[HSE06] beta-N4Si3 (P63/m), vanadium at the Si position: nearest-neighbor V-N distance (charge state +1) = 1.78 Å, off-center displacement of V (charge state +1) = 0.05 Å, nearest-neighbor V-N distance (charge state 0) = 1.82 Å, off-center displacement of V (charge state 0) = 0.08 Å, nearest-neighbor V-N distance (charge state -1) = 1.87 Å, off-center displacement of V (charge state -1) = 0.14 Å
[DD-RSH-CAM] Al7BN8 (Cm), vanadium at the Al position, atomically ordered alloy, substitution at the 4b Wyckoff site, 4 neighbouring N atoms, average site–N distance 1.90 Å: nearest-neighbor V-N distance (charge state +2) = 1.72 Å, off-center displacement of V (charge state +2) = 0.12 Å, nearest-neighbor V-N distance (charge state +1) = 1.85 Å, off-center displacement of V (charge state +1) = 0.07 Å, nearest-neighbor V-N distance (charge state 0) = 1.92 Å, off-center displacement of V (charge state 0) = 0.07 Å